{"formula": "Ge2SeS", "sg": "Pmc21", "xc": "r2SCAN", "avg. in-plane mh* from r2SCAN [m_e]": 0.51}